First-principles data

Calculations on a (010) slab of ordered W0.25Mo0.75 [Cmmm, No. 65] (11.1 Å film) with DFT-PBEsol yield a mean distance to the closest neighbouring atom of 2.651 Å, a slab thickness between the outermost nuclei of 8.711 Å and a shortest nearest-neighbor distance of 2.624 Å.

Calculations on an isolated sheet of ordered HfTe0.5Se1.5 [P-3m1, No. 164] (1 layer) with PBE+D3(BJ) yield a mean distance to the closest neighbouring atom of 2.709 Å, a thickness between the outermost atoms of 3.762 Å and a lattice parameter a of 7.539 Å.

Calculations on an isolated sheet of 3R-niobium(IV) selenide (4 layers) with PBE+D3(BJ) yield a mean distance to the closest neighbouring atom of 2.592 Å, a thickness between the outermost atoms of 22.08 Å and an average interlayer spacing of 6.234 Å.

With DFT-PBE, we obtain for a (110) slab of ordered PbTe0.5S0.5 [P4/mmm, No. 123] (12.6 Å film) a mean distance to the closest neighbouring atom of 2.913 Å, a slab thickness between the outermost nuclei of 10.18 Å and a shortest nearest-neighbor distance of 2.702 Å.

Calculations on a (100) slab of chromium orthoniobate [I-4m2, No. 119] (3.9 Å film) with DFT-PBEsol yield a mean distance to the closest neighbouring atom of 1.875 Å, a slab thickness between the outermost nuclei of 2.798 Å and a shortest nearest-neighbor distance of 1.803 Å.

With DFT-PBE, we obtain for a (111) film of Nb (about 10 Å thick, with Ti for the outermost Nb) a mean distance to the closest neighbouring atom of 2.716 Å, a thickness between the outermost atoms of 9.073 Å and a d_NN between a substituted site and the rest of the film of 2.644 Å.

With DFT-PBEsol, we obtain for the (110) surface of W2Cr5 [C2/m] (12.0 Å film) (remark: doubtful) a mean distance to the closest neighbouring atom of 2.415 Å, a slab thickness between the outermost nuclei of 10.94 Å and a shortest nearest-neighbor distance of 2.354 Å.

With DFT-PBE, we obtain for a (001) slab of rock-salt scandium(III) nitride (6.8 Å film) a mean distance to the closest neighbouring atom of 2.204 Å, a slab thickness between the outermost nuclei of 4.425 Å and a shortest nearest-neighbor distance of 2.194 Å.

Calculations on a (110) slab of cubic double perovskite barium yttrium niobate (6.0 Å film) with DFT (r2SCAN) yield a mean distance to the closest neighbouring atom of 2.112 Å, a slab thickness between the outermost nuclei of 5.139 Å and a shortest nearest-neighbor distance of 1.828 Å.

With DFT-PBEsol, we obtain for a (110) slab of WMoN [I41md, No. 109] (4.5 Å film) a mean distance to the closest neighbouring atom of 1.973 Å, a slab thickness between the outermost nuclei of 3.207 Å and a shortest nearest-neighbor distance of 1.929 Å.

With DFT (LDA), we obtain for a (11-20) slab of hexagonal magnesium diboride (10.6 Å film) a mean distance to the closest neighbouring atom of 1.927 Å, a slab thickness between the outermost nuclei of 9.314 Å and a shortest nearest-neighbor distance of 1.568 Å.

Calculations on a (11-20) surface slab of ordered Sc0.5Al0.5N (about 8 Å thick ({110} on the underlying cubic axes), with In for the outermost Al) with DFT-PBEsol yield a mean distance to the closest neighbouring atom of 2.084 Å, a thickness between the outermost atoms of 6.335 Å and a d_NN between a substituted site and the rest of the film of 2.178 Å.

Calculations on a (001) slab of CoNiGeSi [P21, No. 4] (9.1 Å film) with DFT-PBEsol yield a mean distance to the closest neighbouring atom of 2.310 Å, a slab thickness between the outermost nuclei of 7.928 Å and a shortest nearest-neighbor distance of 2.232 Å.

Calculations on the (110) surface of NbRu2Al [Fm-3m] (8.7 Å film) with DFT-PBE yield a mean distance to the closest neighbouring atom of 2.598 Å, a slab thickness between the outermost nuclei of 6.763 Å and a shortest nearest-neighbor distance of 2.542 Å.

With DFT-PBEsol, we obtain for a (110) slab of MoReS2Te2 [Imm2, No. 44] (15.0 Å film) a mean distance to the closest neighbouring atom of 2.460 Å, a slab thickness between the outermost nuclei of 14.26 Å and a shortest nearest-neighbor distance of 2.275 Å.

With DFT-PBE, we obtain for a (001) slab of FeSi-type ruthenium monosilicide [P213, No. 198] (4.7 Å film) a mean distance to the closest neighbouring atom of 2.394 Å, a slab thickness between the outermost nuclei of 3.025 Å and a shortest nearest-neighbor distance of 2.391 Å.

Calculations on a (11-20) surface slab of aluminium nitride (about 8 Å thick, with Ga for the outermost Al) with DFT-PBE yield a mean distance to the closest neighbouring atom of 1.872 Å, a thickness between the outermost atoms of 6.352 Å and a d_NN between a substituted site and the rest of the film of 1.849 Å.

Calculations on a (11-20) slab of PbSnSeTe [R3m, No. 160] (8.9 Å film) with DFT-PBE yield a mean distance to the closest neighbouring atom of 2.867 Å, a slab thickness between the outermost nuclei of 6.920 Å and a shortest nearest-neighbor distance of 2.775 Å.

Calculations on a (110) slab of lead metastannate [Cmcm, No. 63] (12.4 Å film) with DFT (r2SCAN) yield a mean distance to the closest neighbouring atom of 2.102 Å, a slab thickness between the outermost nuclei of 11.27 Å and a shortest nearest-neighbor distance of 1.963 Å.

With DFT-PBEsol, we obtain for a (001) slab of gold diantimonide [Pa-3, No. 205] (10.0 Å film) a mean distance to the closest neighbouring atom of 2.706 Å, a slab thickness between the outermost nuclei of 8.071 Å and a shortest nearest-neighbor distance of 2.685 Å.

With DFT (r2SCAN), we obtain for the (11-20) surface of anti-CdCl2-type Cs2O [R-3m] (8.2 Å film) a mean distance to the closest neighbouring atom of 2.656 Å, a slab thickness between the outermost nuclei of 6.701 Å and a shortest nearest-neighbor distance of 2.597 Å.

Calculations on a (110) slab of TiPtSi [F-43m, No. 216] (8.3 Å film) with DFT-PBE yield a mean distance to the closest neighbouring atom of 2.478 Å, a slab thickness between the outermost nuclei of 6.296 Å and a shortest nearest-neighbor distance of 2.416 Å.

Calculations on an isolated sheet of Si2Ge2H (with F for the outermost H) with DFT (r2SCAN) yield a mean distance to the closest neighbouring atom of 2.128 Å, a thickness between the outermost atoms of 13.86 Å and a d_NN between a substituted site and the rest of the film of 1.747 Å.

Calculations on a (001) slab of rock-salt zirconium(III) nitride [Fm-3m, No. 225] (20.5 Å film) with DFT (r2SCAN) yield a mean distance to the closest neighbouring atom of 2.254 Å, a slab thickness between the outermost nuclei of 18.43 Å and a shortest nearest-neighbor distance of 2.143 Å.

With DFT-PBE, we obtain for a (100) slab of IrNiGeSi [Pmn21, No. 31] (5.3 Å film) a mean distance to the closest neighbouring atom of 2.341 Å, a slab thickness between the outermost nuclei of 3.533 Å and a shortest nearest-neighbor distance of 2.295 Å.

With DFT-PBEsol, we obtain for the (100) surface of LaCu2Sn2 [P4/nmm] (6.7 Å film) a mean distance to the closest neighbouring atom of 2.715 Å, a slab thickness between the outermost nuclei of 4.965 Å and a shortest nearest-neighbor distance of 2.517 Å.

With DFT-PBE, we obtain for a (10-10) slab of Ag2In3 [P-3m1, No. 164] (8.3 Å film) a mean distance to the closest neighbouring atom of 2.862 Å, a slab thickness between the outermost nuclei of 6.697 Å and a shortest nearest-neighbor distance of 2.841 Å.

With DFT-PBE, we obtain for a (111) surface slab of cobalt disilicide (about 12 Å thick, with W for the outermost Si) a mean distance to the closest neighbouring atom of 2.318 Å, a thickness between the outermost atoms of 11.02 Å and a d_NN between a substituted site and the rest of the film of 2.337 Å.

With DFT-PBEsol, we obtain for a (11-20) slab of AgBiPI [R3m, No. 160] (4.1 Å film) a mean distance to the closest neighbouring atom of 2.552 Å, a slab thickness between the outermost nuclei of 2.339 Å and a shortest nearest-neighbor distance of 2.431 Å.

With PBE+D3(BJ), we obtain for a sheet of Hf2ZrSe3Te3 [Cm] (1 layer) a mean distance to the closest neighbouring atom of 2.734 Å, a thickness between the outermost atoms of 3.733 Å, a lattice parameter a of 3.819 Å and a lattice constant b of 19.87 Å.

With DFT-PBE, we obtain for a (010) slab of WMo2AlN4 [Cm, No. 8] (6.2 Å film) a mean distance to the closest neighbouring atom of 1.907 Å, a slab thickness between the outermost nuclei of 4.875 Å and a shortest nearest-neighbor distance of 1.805 Å.

Calculations on a (110) surface slab of LiRuGa2 (about 11 Å thick, with Ge for the outermost Ga) with DFT-PBE yield a mean distance to the closest neighbouring atom of 2.586 Å, a thickness between the outermost atoms of 9.008 Å and a d_NN between a substituted site and the rest of the film of 2.550 Å.